Computed values

With scalar-relativistic Hartree-Fock, we obtain for an isolated system of one neutral copper atom and one neutral molybdenum atom (head-on impact, CM-frame energies, lowest electronic state obtained) (remark: not checked against measurements) a distance of closest approach (at 3000 eV) of 0.4284 Å.
Calculations on an isolated system of one neutral vanadium atom and one neutral ruthenium atom (head-on impact, CM-frame energies, lowest electronic state obtained) with scalar-relativistic ωB97M-V (remark: not checked against measurements) yield a distance of closest approach (at 1000 eV) of 0.592 Å and a distance of closest approach (at 3000 eV) of 0.4087 Å.
With scalar-relativistic PBE0, we obtain for an isolated system of one neutral neon atom and one neutral iodine atom (head-on impact, CM-frame energies, lowest electronic state obtained) (remark: not checked against measurements) a distance of closest approach (at 1000 eV) of 0.505 Å and a distance of closest approach (at 3000 eV) of 0.3355 Å.
Calculations on an isolated system of one neutral osmium atom and one neutral platinum atom (head-on impact, CM-frame energies, lowest electronic state obtained) with scalar-relativistic MP2 (remark: not checked against measurements; lacks spin-orbit coupling, which matters here; less sure, as one determinant describes the pair poorly) yield a distance of closest approach (at 1 eV) of 1.818 Å.
With scalar-relativistic ωB97M-V, we obtain for an isolated system of one neutral thallium atom and one neutral bismuth atom (head-on impact, CM-frame energies, lowest electronic state obtained) (remark: not checked against measurements; lacks spin-orbit coupling, which matters here) a distance of closest approach (at 1 eV) of 2.258 Å, a distance of closest approach (at 3 eV) of 2.111 Å, a distance of closest approach (at 10 eV) of 1.869 Å, a distance of closest approach (at 30 eV) of 1.621 Å and a distance of closest approach (at 100 eV) of 1.339 Å.
Calculations on an isolated system of one neutral lithium atom and one neutral titanium atom (head-on impact, CM-frame energies, lowest electronic state obtained) with scalar-relativistic CCSD(T) (remark: not checked against measurements) yield a distance of closest approach (at 1000 eV) of 0.2536 Å and a distance of closest approach (at 3000 eV) of 0.1385 Å.
Calculations on an isolated pair of neutral Cr and Ta atoms (lowest electronic state found, head-on collision, by centre-of-mass energy) with scalar-relativistic CCSD(T) (remark: not checked against measurements) yield a distance of closest approach (at 300 eV) of 0.832 Å, a distance of closest approach (at 1000 eV) of 0.626 Å and a distance of closest approach (at 3000 eV) of 0.4518 Å.
With scalar-relativistic MP2, we obtain for an isolated system of one neutral technetium atom and one neutral thallium atom (head-on impact, CM-frame energies, lowest electronic state obtained) (remark: not checked against measurements) a distance of closest approach (at 300 eV) of 0.988 Å.
With scalar-relativistic r2SCAN, we obtain for an isolated system of one neutral argon atom and one neutral calcium atom (head-on impact, CM-frame energies, lowest electronic state obtained) (remark: not checked against measurements) a distance of closest approach (at 1 eV) of 2.332 Å, a distance of closest approach (at 3 eV) of 2.001 Å, a distance of closest approach (at 10 eV) of 1.662 Å, a distance of closest approach (at 30 eV) of 1.338 Å, a distance of closest approach (at 100 eV) of 0.979 Å and a distance of closest approach (at 300 eV) of 0.724 Å.
Calculations on an isolated system of one neutral palladium atom and one neutral lanthanum atom (head-on impact, CM-frame energies, lowest electronic state obtained) with scalar-relativistic CCSD(T) (remark: not checked against measurements) yield a distance of closest approach (at 1 eV) of 1.836 Å, a distance of closest approach (at 3 eV) of 1.770 Å, a distance of closest approach (at 10 eV) of 1.632 Å, a distance of closest approach (at 30 eV) of 1.443 Å, a distance of closest approach (at 100 eV) of 1.200 Å and a distance of closest approach (at 300 eV) of 0.975 Å.
Calculations on an isolated pair of neutral V and Zn atoms (lowest electronic state found, head-on collision, by centre-of-mass energy) with scalar-relativistic CCSD(T) (remark: not checked against measurements) yield a distance of closest approach (at 1 eV) of 2.078 Å, a distance of closest approach (at 3 eV) of 1.847 Å, a distance of closest approach (at 10 eV) of 1.532 Å, a distance of closest approach (at 30 eV) of 1.250 Å, a distance of closest approach (at 100 eV) of 0.970 Å and a distance of closest approach (at 300 eV) of 0.732 Å.
With scalar-relativistic PBE0, we obtain for an isolated system of one neutral zinc atom and one neutral cesium atom (head-on impact, CM-frame energies, lowest electronic state obtained) (remark: not checked against measurements) a distance of closest approach (at 1000 eV) of 0.650 Å and a distance of closest approach (at 3000 eV) of 0.4625 Å.
Calculations on an isolated pair of neutral Mo and Xe atoms (lowest electronic state found, head-on collision, by centre-of-mass energy) with scalar-relativistic LDA (remark: not checked against measurements) yield a distance of closest approach (at 1 eV) of 2.408 Å, a distance of closest approach (at 3 eV) of 2.124 Å, a distance of closest approach (at 10 eV) of 1.832 Å, a distance of closest approach (at 30 eV) of 1.561 Å, a distance of closest approach (at 100 eV) of 1.254 Å and a distance of closest approach (at 300 eV) of 0.976 Å.
With scalar-relativistic CCSD(T), we obtain for an isolated pair of neutral N and Pd atoms (lowest electronic state found, head-on collision, by centre-of-mass energy) (remark: not checked against measurements) a distance of closest approach (at 1000 eV) of 0.4309 Å and a distance of closest approach (at 3000 eV) of 0.2793 Å.
Calculations on an isolated pair of neutral Mg and Si atoms (lowest electronic state found, head-on collision, by centre-of-mass energy) with scalar-relativistic PBE0 (remark: not checked against measurements) yield a distance of closest approach (at 1000 eV) of 0.3658 Å and a distance of closest approach (at 3000 eV) of 0.225 Å.
Calculations on an isolated system of one neutral neon atom and one neutral tin atom (head-on impact, CM-frame energies, lowest electronic state obtained) with scalar-relativistic r2SCAN (remark: not checked against measurements) yield a distance of closest approach (at 1000 eV) of 0.4979 Å and a distance of closest approach (at 3000 eV) of 0.3283 Å.
Calculations on an isolated pair of neutral Lu and Pt atoms (lowest electronic state found, head-on collision, by centre-of-mass energy) with scalar-relativistic r2SCAN (remark: not checked against measurements; lacks spin-orbit coupling, which matters here) yield a distance of closest approach (at 1 eV) of 1.758 Å, a distance of closest approach (at 3 eV) of 1.710 Å, a distance of closest approach (at 10 eV) of 1.599 Å, a distance of closest approach (at 30 eV) of 1.431 Å and a distance of closest approach (at 100 eV) of 1.202 Å.
Calculations on an isolated system of one neutral boron atom and one neutral sodium atom (head-on impact, CM-frame energies, lowest electronic state obtained) with scalar-relativistic CCSD(T) (remark: not checked against measurements) yield a distance of closest approach (at 1 eV) of 1.754 Å, a distance of closest approach (at 3 eV) of 1.524 Å, a distance of closest approach (at 10 eV) of 1.167 Å, a distance of closest approach (at 30 eV) of 0.853 Å, a distance of closest approach (at 100 eV) of 0.603 Å and a distance of closest approach (at 300 eV) of 0.4166 Å.
With scalar-relativistic PBE0, we obtain for an isolated system of one neutral hydrogen atom and one neutral argon atom (head-on impact, CM-frame energies, lowest electronic state obtained) (remark: not checked against measurements) a distance of closest approach (at 1000 eV) of 0.1261 Å and a distance of closest approach (at 3000 eV) of 0.0591 Å.
With scalar-relativistic r2SCAN, we obtain for the La + La system (two neutral atoms in free space) (head-on impact, CM-frame energies, lowest electronic state obtained) (remark: not checked against measurements; r2SCAN's free La atom has a configuration that isn't the lowest in CCSD(T)) a distance of closest approach (at 1 eV) of 2.140 Å, a distance of closest approach (at 3 eV) of 2.050 Å, a distance of closest approach (at 10 eV) of 1.866 Å, a distance of closest approach (at 30 eV) of 1.631 Å and a distance of closest approach (at 100 eV) of 1.326 Å.
With scalar-relativistic MP2, we obtain for an isolated pair of neutral Kr and Hf atoms (lowest electronic state found, head-on collision, by centre-of-mass energy) (remark: not checked against measurements) a distance of closest approach (at 300 eV) of 0.924 Å and a distance of closest approach (at 1000 eV) of 0.680 Å.
With scalar-relativistic LDA, we obtain for an isolated system of one neutral germanium atom and one neutral barium atom (head-on impact, CM-frame energies, lowest electronic state obtained) (remark: not checked against measurements) a distance of closest approach (at 1000 eV) of 0.666 Å and a distance of closest approach (at 3000 eV) of 0.4707 Å.
With scalar-relativistic MP2, we obtain for an isolated system of one neutral manganese atom and one neutral iodine atom (head-on impact, CM-frame energies, lowest electronic state obtained) (remark: not checked against measurements) a distance of closest approach (at 30 eV) of 1.419 Å, a distance of closest approach (at 100 eV) of 1.126 Å, a distance of closest approach (at 300 eV) of 0.871 Å and a distance of closest approach (at 1000 eV) of 0.620 Å.
With scalar-relativistic LDA, we obtain for an isolated system of one neutral germanium atom and one neutral indium atom (head-on impact, CM-frame energies, lowest electronic state obtained) (remark: not checked against measurements; the basis may hold a barely bound electron too tightly) a distance of closest approach (at 3000 eV) of 0.4601 Å.